Crystal; Symmetry; Case; Method; Superconducting Tc at 0.1 holes/atom (r2SCAN) [K]; Anisotropic Tc at a doping of 0.1 holes per atom (r2SCAN) [K]; Electron-phonon coupling strength calculated with r2SCAN at a hole concentration of 0.1 per atom; Allen–Dynes log-average phonon frequency (0.1 holes/atom, r2SCAN) [meV]
CuCd2GaTe4; I-4; carriers: holes, per-atom: 0.1; DFT (r2SCAN); 0.0; 0.0; 0.24; 7.2
Ag2 Se1 Si1 Te2; Cmc2₁, No. 36; carriers: holes, per-atom: 0.1; DFT (r2SCAN); 1.2; 1.3; 0.62; 4.9
Ag2 Ge1 Hg1 Se4; I4̄, No. 82; carriers: holes, per-atom: 0.1; DFT (r2SCAN); 1.2; 1.3; 0.56; 6.8
Al3 In1 P4; P4̄3m, No. 215; carriers: holes, per-atom: 0.1; DFT (r2SCAN); 0.6; 0.5; 0.39; 19.5
MgSnAsP; I212121; carriers: holes, per-atom: 0.1; DFT (r2SCAN); 0.7; 0.7; 0.44; 11.3
Cu2 Ge1 S2 Te1; Cc, No. 9; carriers: holes, per-atom: 0.1; DFT (r2SCAN); 0.0; 0.0; 0.31; 12.3
As1 Cu1 S1 Si1; R3m, No. 160; carriers: holes, per-atom: 0.1; DFT (r2SCAN); 0.0; 0.0; 0.15; 16.2
Be1 Cd1 S2; I4̄2d, No. 122; carriers: holes, per-atom: 0.1; DFT (r2SCAN); 1.7; 2.2; 0.46; 22.2
Be2 Ga1 Li1 Te4; I4̄2m, No. 121; carriers: holes, per-atom: 0.1; DFT (r2SCAN); 1.7; 1.7; 0.58; 9.5
In1 Sc1 Te3; R3m, No. 160; carriers: holes, per-atom: 0.1; DFT (r2SCAN); 0.0; 0.0; 0.26; 7.1
As1 Ca3 P2; P6̄2m, No. 189; carriers: holes, per-atom: 0.1; DFT (r2SCAN); 0.0; 0.0; 0.25; 18.2
As2 K2 Si1; Ibam, No. 72; carriers: holes, per-atom: 0.1; DFT (r2SCAN); 0.0; 0.0; 0.080; 16.4
Mg5 S4 Se1; I4/m, No. 87; carriers: holes, per-atom: 0.1; DFT (r2SCAN); 0.9; 1.0; 0.43; 16.1
Cd1 Ga1 Sb1 Te1; Pmn2₁, No. 31; carriers: holes, per-atom: 0.1; DFT (r2SCAN); 0.2; 0.2; 0.38; 8.8
Ga2AlN3; Cmc21; carriers: holes, per-atom: 0.1; DFT (r2SCAN); 0.0; 0.0; 0.24; 35.3
Cd3ZnS4; P-43m; carriers: holes, per-atom: 0.1; DFT (r2SCAN); 0.0; 0.0; 0.17; 10.0